First-principles data

## S5 Se3 Ti1 Zr3 (space group P3m1, trigonal), Cl on the S site (site 5 of 5), 6.67% Cl doping
PBEsol results
remark: doubtful
total spin moment per cell: 0.958 Bohr magnetons
maximum local spin moment: 0.308 Bohr magnetons

## As3 Li4 P1 Zn4 (space group P-43m, cubic), Ag on the Zn site, 1 in every 8 substituted
PET-MAD-S 1.6 (machine-learned potential) results
substitution energy: 1.1 eV

## Cl1 In2 Sb1 (space group P-6m2, hexagonal)
rev-vdW-DF2 results
E_f: -0.3 eV atom⁻¹

## Pb2ZrTiO6 (lead zirconium titanium oxide) (space group I4mm, tetragonal)
LAK results
remark: doubtful: the cell and its end members may not have kept one structure
mixing energy relative to PbTiO3 and PbZrO3 in the P4mm structure: 7.272 meV atom⁻¹

## Ba2NbTiO6 (barium niobium titanium oxide) (space group P4/mmm, tetragonal), K on the Ba site, 1 in every 6 substituted
SevenNet-l3i5 (machine-learned potential) results
substitution energy: 1.4 eV

## LiSbSe2 (space group P21/m)
PBE results
shortest interatomic distance d_min: 2.534 Å

## ordered Ge0.5Sn0.5O2 (space group P2_1/c, monoclinic)
PBE+D3 results
remark: doubtful: it includes the strain energy of another functional's geometry
E_f: -1.7 eV atom⁻¹

## Ta2O5 (tantalum oxide) (space group Cmmm, orthorhombic), N on the O site (site 3 of 3), 20% N doping
PBE results
unit cell dimension a: 3.851 Å
b-axis length: 13.49 Å
lattice constant c: 3.895 Å
doped-site bond distance d_avg, averaged over the 2 nearest neighbours: 1.967 Å
change in average atomic volume: 2.155 %

## Na3SbSeS3 (space group R3m)
GW (G0W0@PBEsol) results
calculated VBM–CBM gap: 3.0 eV

## c-Si, (111) face, hydrogen-terminated film, 6.3 Å thick
HSE06@PBE results
EA: 3.2 eV

## TaMoS4 (tantalum molybdenum sulfide) (space group Pm, monoclinic), isolated sheet, 2-layer-thick film
r²SCAN results
electron work function: 6.2 eV

## B3 AlP
r2SCAN+D3(BJ) results
calculated VBM–CBM gap: 1.9 eV
observed: band gap = 2.45 eV (300 K)